First-principles data

| Formula | Space group | System | Method | Remark | Result |
|---|---|---|---|---|---|
| NiCu | - | (001) surface slab, film thickness ca. 8 Å, Miller–Bravais indices {10-11} in the hexagonal parent, Pt substitution at the outermost Cu positions | PBEsol | doubtful: the cells may differ in a second way, such as a distortion that only some of them made, so their differences needn't come from the stated change | mean distance to the nearest neighbour 2.443 Å; height between the outermost atoms 6.279 Å; distance from a replaced site to the nearest atom of the rest of the film 2.447 Å |
| orthorhombic Ga2Al3P3Sb2 | Imm2, orthorhombic | (010) slab, 10.1 Å thick | HSE06 | - | mean distance to the nearest neighbour 2.417 Å; distance between the film's outermost nuclei 8.421 Å; shortest distance between two atoms 2.361 Å |